{"compound": "intermediate in the aqueous cleavage of the Mo-N bond of MoO2(OH)-NHMoO2OH (a cluster model of the oxidised surface of a nitride of Mo) by F⁻", "system": "3 further explicit waters, etchant at 1 mol/L, a path on which the metal first binds the new group; at this point: with the bond whole and a new group other than water on the metal", "method": "B3LYP-D4/C-PCM", "length of the Mo–N bond to the leaving group [angstrom]": 2.431, "length of the new Mo-F bond [angstrom]": 1.953, "angle subtended at the central atom by the added group and the leaving group [deg]": 75}
{"compound": "intermediate of the gas-phase ligand exchange Mo((CH3)3CN)2(N(CH3)2)2 + AlH(CH3)2 → MoH((CH3)3CN)2(N(CH3)2) + Al(N(CH3)2)(CH3)2", "system": "on the singlet surface, new bonds made with the old ones still present", "method": "ωB97X-D3(BJ)", "scissile Mo–N bond distance [angstrom]": 2.21, "Mo-N Mayer bond order (bond broken by the reaction)": 0.48, "scissile Al–H bond distance [angstrom]": 1.69, "Al-H Mayer bond order (bond broken by the reaction)": 0.49, "r_Mo–H (bond formed during the reaction) [angstrom]": 1.92, "Mayer bond order (MBO) of the Mo–H bond created during the reaction": 0.37}